Calculated properties

- Si2BP (I-42d): Meep, on r²SCAN with the gap of HSE06 ER of the wire-grid polarizer (WGP) at 193 nm 24.5 dB, wire-grid polarizer transmittance at 193 nm 42 %
- Na2Er2B2SeO10 (P21/c), gap: G0W0, wavelength: 193, period: 100, width: 30, height: 150: Meep, on r²SCAN with the gap of G0W0@r²SCAN ER of the wire-grid polarizer (WGP) at 193 nm 7.1 dB, wire-grid polarizer transmittance at 193 nm 64 %
- Bi6IrO12 (bismuth iridium oxide) (R-3): Meep, on r²SCAN with the gap of HSE06 ER of the wire-grid polarizer (WGP) at 193 nm 33.1 dB, wire-grid polarizer transmittance at 193 nm 26 %
- Cd2Mn3O8 (C2/m), gap: HSE06, wavelength: 193, period: 100, width: 30, height: 150: an index that was given by hand (remark: with an index that was given by hand) ER of the wire-grid polarizer (WGP) at 193 nm 28.3 dB, wire-grid polarizer transmittance at 193 nm 30 %, thin-film refractive index (n) at λ = 193 nm 2.70, imaginary part of the film's refractive index at 193 nm 2.38